First-principles data

## cubic strontium stannate
r²SCAN results
density: 6.31 g/cm³
energy above competing phases: 35 meV/atom
cohesive energy: 5.16 eV/atom
experimental value: SrSnO3 (perovskite, Pnma): density 6.434 g/cm³ (from unit-cell volume)

## diopside (CaMgSi2O6) in C2/c
r²SCAN results
density: 3.27 g/cm³
energy above competing phases: -16 meV/atom
cohesive energy: 6.21 eV/atom
experimental value: density 3.277 g/cm³ (diopside, 298 K, X-ray diffraction)

## Si₂₄OSe₄₇ in P1, #1
rev-vdW-DF2 results
density: 3.67 g/cm³
energy above competing phases: 30 meV/atom

## Li₃ScB₂O₆ in P2₁/c, #14
r²SCAN results
density: 2.65 g/cm³
energy above competing phases: -5 meV/atom
cohesive energy: 5.98 eV/atom

## Nd5Ni2Bi in I4/mcm
r²SCAN results
density: 7.96 g/cm³
energy above competing phases: 34 meV/atom
states at Fermi level: 0.86 per eV per atom

## Sc3ZnO in Pm-3m
r²SCAN results
density: 4.37 g/cm³
energy above competing phases: -53 meV/atom
cohesive energy: 4.80 eV/atom
states at Fermi level: 0.42 per eV per atom

## Ga2AlAsSe3 in Cm
r²SCAN results
density: 4.62 g/cm³
energy above competing phases: 26 meV/atom
cohesive energy: 3.53 eV/atom

## ZnSr₃ON₂ in P4/mmm, #123
r2SCAN+rVV10 results
density: 4.86 g/cm³
energy above competing phases: 10 meV/atom
cohesive energy: 4.26 eV/atom

## Pt₄Hf in P4/mmm, #123
r²SCAN results
density: 20.03 g/cm³
energy above competing phases: 16 meV/atom
cohesive energy: 6.74 eV/atom
states at Fermi level: 0.48 per eV per atom

## V₈Ti in I4/mmm, #139
r²SCAN results
density: 6.05 g/cm³
energy above competing phases: 107 meV/atom
cohesive energy: 4.57 eV/atom
states at Fermi level: 1.11 per eV per atom

## Sn₃Be₈VSi₄P₁₆ in I4̄, #82
r²SCAN results
density: 3.13 g/cm³
energy above competing phases: 75 meV/atom
cohesive energy: 4.02 eV/atom

## Ni₄Hf₃As₄ in Pm, #6
r²SCAN results
density: 10.23 g/cm³
energy above competing phases: 6 meV/atom
cohesive energy: 5.26 eV/atom
states at Fermi level: 0.14 per eV per atom

## Pd₇Nb₆ in R3̄m, #166
r²SCAN results
density: 10.14 g/cm³
energy above competing phases: 199 meV/atom
cohesive energy: 5.34 eV/atom
states at Fermi level: 0.92 per eV per atom

## Bi₄As₂Se₃ in P3̄m1, #164
r2SCAN+rVV10 results
density: 8.06 g/cm³
energy above competing phases: 30 meV/atom
cohesive energy: 2.95 eV/atom

## HgBa₂O₃ in R3̄m, #166
r²SCAN results
density: 6.38 g/cm³
energy above competing phases: 8 meV/atom
cohesive energy: 4.27 eV/atom

## Al₂SeS₂ in Cc, #9
r2SCAN+rVV10 results
density: 2.92 g/cm³
energy above competing phases: 20 meV/atom
cohesive energy: 4.42 eV/atom